ZrAl3-type Pd3In (space group I4/mmm), -1% biaxial strain in the (110) plane by DFT-r2SCAN → density of states N(E) averaged over approximately EF ± 0.2 eV 0.345 states/eV per atom, E_strained − E_unstrained 2.150 meV per atom, mean in-plane stress (negative in compression) -2.135 GPa
CrZnO2 (space group R-3m) by mBEEF → density of states N(E) averaged over approximately EF ± 0.2 eV 0.362 states/eV per atom, mean Fermi velocity ⟨vF⟩ 3.099 10⁵ m/s, spin polarization near the Fermi level 54.58 %, maximum local spin moment 2.866 Bohr magnetons
CaMgCu2Al2 (space group P-3m1) by TM → density of states N(E) averaged over approximately EF ± 0.2 eV 0.397 states/eV per atom
Fe4CoGa5 (space group P4/mmm), +1% biaxial strain in the (001) plane by BEEF-vdW → density of states N(E) averaged over approximately EF ± 0.2 eV 0.976 states/eV per atom, spin polarization near the Fermi level -68.19 %, maximum local spin moment 0.803 Bohr magnetons